Computed values

According to Boltzmann equation in PET-MAD, on a structure that the potential relaxed and DFT didn't, HgZnGe$_{2}$P$_{4}$ (space group I-4) (temperature: 300) has a direction-averaged lattice thermal conductivity at 300 K from the phonon BTE with a machine-learning interatomic potential of 9.70 W/m·K, a lattice contribution to the thermal conductivity at 300 K, maximum over all directions (Boltzmann transport, machine-learnt potential) of 10.10 W/m·K, a lowest principal lattice thermal conductivity (LTC) at 300 K from a phonon BTE calculation with a machine learning potential (MLP) of 8.91 W/m·K, a lattice thermal conductivity anisotropy ratio κ$_{max}$/κ$_{min}$ at 300 K (BTE, machine-learned potential) of 1.13, a κ$_{L}$,avg (300 K, isotopically pure, BTE, MLIP) of 10.08 W/m·K and a MLIP-BTE average phonon linewidth normalized by frequency at 300 K of 0.77 %.